Simulation summary

1. PtNiGa2 [P4/mmm], (110) surface, 6.4 Å film: PBEsol theoretical band gap 0.00 eV
2. Mg2CdZnO4 [P3m1], (11-20) surface, 5.1 Å film: HSE06@PBE theoretical band gap 3.09 eV